First-principles data

DFT-r2SCAN run on SiGe (F-43m) with Zn on 3.12% of the Si sites (7.3×10²⁰ cm⁻³), ordered alloy, periodic array of neutral dopants, at the undoped r2SCAN lattice, no spin-orbit coupling (remark: the same calculation in HSE06 missed its lab check) finished: calculated change in the band gap on doping (between the host-like band edges) = -0.173 eV
DFT-r2SCAN run on CdSe:Ga (wurtzite, P63mc) with Ga_Cd on 6.25% of the Cd sublattice, 1.1×10²¹ cm⁻³, regular array of uncharged dopant atoms, r2SCAN+rVV10-optimized cell of the undoped host, spin-orbit effects omitted (remark: the same calculation in HSE06 missed its lab check) finished: calculated change in the band gap on doping (between the host-like band edges) = -0.229 eV
HSE06 on r²SCAN geometries run on P-4m2 InAlP2 doped with 1.4×10^21 cm^-3 C on P sites (6.25% substitution), long-range-ordered alloy, regularly spaced neutral dopants, constrained to the pristine r2SCAN cell, no SO coupling (remark: this method missed its lab check) finished: calculated change in the band gap on doping (between the host-like band edges) = -0.060 eV
DFT-r2SCAN run on anatase-phase TiO2 (space group I41/amd) with 0.781% of the O atoms replaced by H (4.6×10²⁰ cm⁻³), periodic charge-neutral doping, pristine r2SCAN lattice constants, SOC not included (remark: the same calculation in HSE06 missed its lab check) finished: calculated change in the band gap on doping (between the host-like band edges) = 0.046 eV
DFT-r2SCAN run on Ge (Fd-3m) doped with 1.56 at.% substitutional Be (6.8×10²⁰ cm⁻³), periodically repeated neutral dopants, lattice constants fixed at the undoped r2SCAN values, no SOC, L-point conduction band edge (remark: the same calculation in HSE06 missed its lab check; the band edge that is followed isn't the host's outermost in this method) finished: calculated change in the band gap on doping (between the host-like band edges) = -0.039 eV
HSE06 on r²SCAN geometries run on InSb (F-43m) with Si on 3.12% of the Sb sites (4.5×10²⁰ cm⁻³), periodic array of neutral dopants, at the undoped r2SCAN+rVV10 lattice, no spin-orbit coupling (remark: this method missed its lab check) finished: calculated change in the band gap on doping (between the host-like band edges) = -0.017 eV
DFT-r2SCAN run on BP (F-43m) with 3.12% of the B atoms replaced by C (1.3×10²¹ cm⁻³), periodic charge-neutral doping, pristine r2SCAN lattice constants, SOC not included (remark: the same calculation in HSE06 missed its lab check) finished: calculated change in the band gap on doping (between the host-like band edges) = -0.045 eV
HSE06 on r²SCAN geometries run on cubic BN (F-43m) containing 2.7×10²¹ cm⁻³ substitutional Si on N sites (3.12% site fraction), ordered doping, neutral 3m-symmetry centers, lattice parameters constrained to undoped r2SCAN values, excluding spin-orbit coupling (remark: not checked against measurements; another form is close in energy, and other methods may prefer it; other states lie between the host-like edges) finished: calculated change in the band gap on doping (between the host-like band edges) = 0.418 eV, calculated gap between the doped cell's filled and empty bands (at the sampled k-points) = 1.259 eV
DFT-r2SCAN run on GaAlAs2 (P-4m2) with Si on 6.25% of the Ga sites (6.8×10²⁰ cm⁻³), ordered alloy, periodic array of neutral dopants, at the undoped r2SCAN lattice, no spin-orbit coupling (remark: the same calculation in HSE06 missed its lab check) finished: calculated change in the band gap on doping (between the host-like band edges) = -0.059 eV
DFT-r2SCAN run on cubic BN (F-43m) with S on 6.25% of the N sites (5.3×10²¹ cm⁻³), periodic array of neutral dopants, at the undoped r2SCAN lattice, no spin-orbit coupling (remark: the same calculation in HSE06 missed its lab check) finished: calculated change in the band gap on doping (between the host-like band edges) = -0.469 eV
TASK on r²SCAN+rVV10 geometries run on hexagonal 2H-MoSe2 (P63/mmc) with Se sites 2.08% occupied by Ge (6.7×10²⁰ dopants/cm³), layered bulk, neutral dopants in a periodic supercell, undoped r2SCAN+rVV10 lattice parameters, without SOC (remark: not checked against measurements; other states lie between the host-like edges) finished: calculated change in the band gap on doping (between the host-like band edges) = 0.089 eV
DFT-r2SCAN run on Zr_Sn-doped Zn2SnO4 (P4122) at 25% site fraction, 3.1×10²¹ Zr/cm³, periodic charge-neutral doping, pristine r2SCAN lattice constants, SOC not included (remark: the same calculation in HSE06 missed its lab check) finished: calculated change in the band gap on doping (between the host-like band edges) = 0.341 eV
r²SCAN on r²SCAN+rVV10 geometries run on F-substituted 2H-WSe2 (P63/mmc, 6.25% of the Se sublattice, 2.0×10²¹ dopants/cm³), bulk van der Waals crystal, ordered neutral dopants, lattice fixed at undoped-host r2SCAN+rVV10 values, m (Cs) site, without spin-orbit coupling (remark: not checked against measurements; another form is close in energy, and other methods may prefer it; other states lie between the host-like edges) finished: calculated change in the band gap on doping (between the host-like band edges) = 0.044 eV
HSE06 on r²SCAN geometries run on CdSe:In (wurtzite, P63mc) with In_Cd on 6.25% of the Cd sublattice, 1.1×10²¹ cm⁻³, regular array of uncharged dopant atoms, r2SCAN+rVV10-optimized cell of the undoped host, spin-orbit effects omitted (remark: this method missed its lab check) finished: calculated change in the band gap on doping (between the host-like band edges) = -0.290 eV
TASK on r²SCAN+rVV10 geometries run on I-substituted 2H-MoS2 (P63/mmc, 6.25% of the S sublattice, 2.3×10²¹ dopants/cm³), layered bulk, neutral dopants in a periodic supercell, undoped r2SCAN+rVV10 lattice parameters, without SOC (remark: the same calculation in HSE06 missed its lab check; the band edge that is followed isn't the host's outermost in this method; its carriers are neither clearly free nor bound) finished: calculated change in the band gap on doping (between the host-like band edges) = -0.245 eV
TASK on r²SCAN geometries run on AlN (P63mc) with S on 1.39% of the N sites (6.7×10²⁰ cm⁻³), periodic array of neutral dopants, at the undoped r2SCAN lattice, site symmetry m, no spin-orbit coupling (remark: not checked against measurements; other states lie between the host-like edges) finished: calculated change in the band gap on doping (between the host-like band edges) = 0.035 eV
LAK on r²SCAN geometries run on Ge (Fd-3m) doped with 0.781 at.% substitutional Se (3.4×10²⁰ cm⁻³), periodically repeated neutral dopants, lattice constants fixed at the undoped r2SCAN values, no SOC, L-point conduction band edge (remark: not checked against measurements; its carriers are neither clearly free nor bound) finished: calculated change in the band gap on doping (between the host-like band edges) = 0.013 eV
LAK on r²SCAN geometries run on InAlP2 (P-4m2) with Sn on 6.25% of the Al sites (6.8×10²⁰ cm⁻³), ordered alloy, periodic array of neutral dopants, at the undoped r2SCAN lattice, no spin-orbit coupling (remark: not checked against measurements; other states lie between the host-like edges) finished: calculated change in the band gap on doping (between the host-like band edges) = -0.010 eV
HSE06 on r²SCAN+rVV10 geometries run on hexagonal 2H-MoS2 (P63/mmc) with S sites 2.08% occupied by Sb (7.7×10²⁰ dopants/cm³), layered bulk, neutral dopants in a periodic supercell, undoped r2SCAN+rVV10 lattice parameters, without SOC (remark: this method missed its lab check; its carriers are neither clearly free nor bound) finished: calculated change in the band gap on doping (between the host-like band edges) = -0.120 eV
HSE06 on r²SCAN geometries run on Re-substituted InGaZnO4 (R3m, 11.1% of the Zn sublattice, 1.4×10²¹ cm⁻³), Ga/Zn layered crystal (distinct Ga and Zn layers), neutral dopant superlattice, pristine r2SCAN lattice constants, dopant site symmetry 1, without spin-orbit coupling (remark: this method missed its lab check; another form is close in energy, and other methods may prefer it) finished: calculated change in the band gap on doping (between the host-like band edges) = 0.058 eV
LAK on r²SCAN+rVV10 geometries run on hexagonal 2H-MoTe2 (P63/mmc) with Te sites 2.08% occupied by Sb (5.4×10²⁰ dopants/cm³), layered bulk, neutral dopants in a periodic supercell, undoped r2SCAN+rVV10 lattice parameters, without SOC (remark: the same calculation in HSE06 missed its lab check) finished: calculated change in the band gap on doping (between the host-like band edges) = -0.063 eV
DFT-r2SCAN run on V-doped SiGe (F-43m, 6.25% of Si sites substituted, 1.5×10²¹ cm⁻³), long-range-ordered alloy, regularly spaced neutral dopants, constrained to the pristine r2SCAN cell, no SO coupling (remark: the same calculation in HSE06 missed its lab check) finished: calculated change in the band gap on doping (between the host-like band edges) = 0.237 eV
LAK on r²SCAN geometries run on P-4m2 Si3Ge with 1.9×10²⁰ N atoms/cm³ occupying 1.56% of the Ge positions, ordered (non-random) alloy, ordered array of neutral dopants, undoped-host r2SCAN cell, site point group Cs, SOC off (remark: not checked against measurements; another form is close in energy, and other methods may prefer it; other states lie between the host-like edges) finished: calculated change in the band gap on doping (between the host-like band edges) = -0.013 eV
TASK on r²SCAN geometries run on zinc-blende SiC (3C, F-43m) with 3.12% Mg substitution on the C sublattice (1.5×10²¹ dopants/cm³), ordered doping, neutral 3m-symmetry centers, lattice parameters constrained to undoped r2SCAN values, excluding spin-orbit coupling (remark: not checked against measurements; another form is close in energy, and other methods may prefer it; other states lie between the host-like edges) finished: calculated change in the band gap on doping (between the host-like band edges) = 0.205 eV
TASK on r²SCAN+rVV10 geometries run on hexagonal 2H-MoSe2 (P63/mmc) with Se sites 1% occupied by F (3.2×10²⁰ dopants/cm³), bulk van der Waals crystal, ordered neutral dopants, lattice fixed at undoped-host r2SCAN+rVV10 values, m (Cs) site, without spin-orbit coupling (remark: not checked against measurements; another form is close in energy, and other methods may prefer it; other states lie between the host-like edges) finished: calculated change in the band gap on doping (between the host-like band edges) = -0.001 eV
DFT-r2SCAN run on Cd-substituted InAlP2 (P-4m2, 12.5% of the Al sublattice, dopant concentration 1.4×10²¹ cm⁻³), long-range-ordered alloy, regularly spaced neutral dopants, constrained to the pristine r2SCAN cell, no SO coupling (remark: the same calculation in HSE06 missed its lab check) finished: calculated change in the band gap on doping (between the host-like band edges) = -0.009 eV
LAK on r²SCAN geometries run on InSb (F-43m) with Se on 3.12% of the Sb sites (4.5×10²⁰ cm⁻³), periodic array of neutral dopants, at the undoped r2SCAN+rVV10 lattice, no spin-orbit coupling (remark: the same calculation in HSE06 missed its lab check) finished: calculated change in the band gap on doping (between the host-like band edges) = -0.114 eV
HSE06 on r²SCAN geometries run on bulk GaP (F-43m) in which 3.12% of the gallium sites are occupied by magnesium (impurity density 7.7×10²⁰ cm⁻³), periodic charge-neutral doping, pristine r2SCAN lattice constants, SOC not included (remark: this method missed its lab check) finished: calculated change in the band gap on doping (between the host-like band edges) = -0.033 eV
LAK on r²SCAN geometries run on bulk SiGe (F-43m) in which 3.12% of the germanium sites are occupied by vanadium (impurity density 7.3×10²⁰ cm⁻³), long-range-ordered alloy, regularly spaced neutral dopants, constrained to the pristine r2SCAN cell, no SO coupling (remark: the same calculation in HSE06 missed its lab check) finished: calculated change in the band gap on doping (between the host-like band edges) = 0.107 eV
TASK on r²SCAN geometries run on gallium-doped Zn2SnO4 (P4122) (Ga on 3.12% of Zn sites, 7.7 × 10²⁰ Ga atoms per cm³), periodic neutral impurity centers of point group 2, first coordination shell of 6 O, pristine r2SCAN lattice vectors, non-SOC calculation (remark: the same calculation in HSE06 missed its lab check; another form is close in energy, and other methods may prefer it) finished: calculated change in the band gap on doping (between the host-like band edges) = -0.070 eV
TASK on r²SCAN geometries run on bulk ZnTe (F-43m) in which 3.12% of the zinc sites are occupied by lithium (impurity density 5.6×10²⁰ cm⁻³), regular array of uncharged dopant atoms, r2SCAN+rVV10-optimized cell of the undoped host, spin-orbit effects omitted (remark: the same calculation in HSE06 missed its lab check) finished: calculated change in the band gap on doping (between the host-like band edges) = 0.015 eV
DFT-r2SCAN run on cubic BN (F-43m) containing 1.3×10²¹ cm⁻³ substitutional Se on N sites (1.56% site fraction), periodic charge-neutral doping, pristine r2SCAN lattice constants, SOC not included (remark: the same calculation in HSE06 missed its lab check) finished: calculated change in the band gap on doping (between the host-like band edges) = -0.204 eV